First-principles data

Ba₃ZnAs₂O in P4/mmm, at 1 GPa | PBEsol | threshold energy for strong absorption (10 per micrometer) 1.613 eV | R(589 nm) 26.74 % | RI at 589 nm 2.969 | extinction coefficient at 589 nm 0.677 | RI at 193 nm 1.342 | extinction coefficient at 193 nm 1.665
BaSrLaTaO₆ in Cm | PBEsol | threshold energy for strong absorption (10 per micrometer) 4.434 eV | R(589 nm) 15.24 % | RI at 589 nm 2.281 | extinction coefficient at 589 nm 0.000 | RI at 193 nm 2.152 | extinction coefficient at 193 nm 1.331
ScPbIO₆ in P312 | M05 | threshold energy for strong absorption (10 per micrometer) 4.957 eV | R(589 nm) 10.18 % | RI at 589 nm 1.937 | extinction coefficient at 589 nm 0.000 | RI at 193 nm 2.389 | extinction coefficient at 193 nm 0.492
Mg₂CuGaSe₄ in I4̄, at 4 GPa | HSE06 | threshold energy for strong absorption (10 per micrometer) 3.548 eV | R(589 nm) 17.69 % | RI at 589 nm 2.452 | extinction coefficient at 589 nm 0.000 | RI at 193 nm 2.546 | extinction coefficient at 193 nm 1.278
Ir₈Te₅S₇ in P1, +2.4% biaxial strain in the (001) plane | LAK | threshold energy for strong absorption (10 per micrometer) 1.100 eV | R(589 nm) 47.33 % | RI at 589 nm 4.016 | extinction coefficient at 589 nm 2.311 | RI at 193 nm 1.719 | extinction coefficient at 193 nm 2.082
BaPb₂O₃ in C2/c, at 2 GPa | evGW0@PBEsol | threshold energy for strong absorption (10 per micrometer) 3.209 eV | R(589 nm) 17.61 % | RI at 589 nm 2.446 | extinction coefficient at 589 nm 0.000 | RI at 193 nm 1.864 | extinction coefficient at 193 nm 1.403
NaF5 in I41/amd, at 10 GPa | GW (G0W0@r²SCAN) | threshold energy for strong absorption (10 per micrometer) 2.101 eV | R(589 nm) 55.61 % | RI at 589 nm 6.829 | extinction coefficient at 589 nm 0.488 | RI at 193 nm 0.208 | extinction coefficient at 193 nm 0.724
RbMgBiCl₆ in P312, at 1.5 GPa | r²SCAN0 | threshold energy for strong absorption (10 per micrometer) 6.093 eV | R(589 nm) 7.777 % | RI at 589 nm 1.774 | extinction coefficient at 589 nm 0.000 | RI at 193 nm 2.616 | extinction coefficient at 193 nm 0.877
RuO4 in C2/c, +1.5% uniaxial strain along [100], other dimensions held | HSE06+D3(BJ) | threshold energy for strong absorption (10 per micrometer) 3.694 eV | R(589 nm) 17.91 % | RI at 589 nm 2.467 | extinction coefficient at 589 nm 0.000 | RI at 193 nm 2.823 | extinction coefficient at 193 nm 1.320
RbICl₆ in R3̄m | LDA | threshold energy for strong absorption (10 per micrometer) 2.091 eV | R(589 nm) 33.39 % | RI at 589 nm 3.659 | extinction coefficient at 589 nm 0.514 | RI at 193 nm 1.427 | extinction coefficient at 193 nm 0.072
KAlSe₂O₈ in P3̄m1, at 8 GPa | PBEsol | threshold energy for strong absorption (10 per micrometer) 4.553 eV | R(589 nm) 9.143 % | RI at 589 nm 1.867 | extinction coefficient at 589 nm 0.000 | RI at 193 nm 1.899 | extinction coefficient at 193 nm 0.457
ZnBiNO in P4/nmm, at 12 GPa | HSE06 | threshold energy for strong absorption (10 per micrometer) 2.835 eV | R(589 nm) 29.20 % | RI at 589 nm 3.350 | extinction coefficient at 589 nm 0.062 | RI at 193 nm 2.255 | extinction coefficient at 193 nm 1.961
orthorhombic magnesium silicon nitride, at 2 GPa | PBEsol | threshold energy for strong absorption (10 per micrometer) 5.311 eV | R(589 nm) 13.80 % | RI at 589 nm 2.182 | extinction coefficient at 589 nm 0.000 | RI at 193 nm 2.932 | extinction coefficient at 193 nm 0.946
Ba₂ScBiSn₂O₉ in Cmmm | PBEsol | threshold energy for strong absorption (10 per micrometer) 2.995 eV | R(589 nm) 20.47 % | RI at 589 nm 2.652 | extinction coefficient at 589 nm 0.000 | RI at 193 nm 2.127 | extinction coefficient at 193 nm 1.304
anatase (titanium dioxide), -1.5% uniaxial strain along [100] | r2SCAN | threshold energy for strong absorption (10 per micrometer) 3.382 eV | RI at 589 nm 2.627 | extinction coefficient at 589 nm 0.000 | RI at 193 nm 1.908 [experiment: unstrained TiO2 (anatase, I41/amd): refractive index = 2.554 (at 589 nm)]
V₂WO₈ in P1 | PBEsol | threshold energy for strong absorption (10 per micrometer) 2.941 eV | R(589 nm) 24.07 % | RI at 589 nm 2.926 | extinction coefficient at 589 nm 0.010 | RI at 193 nm 1.615 | extinction coefficient at 193 nm 1.499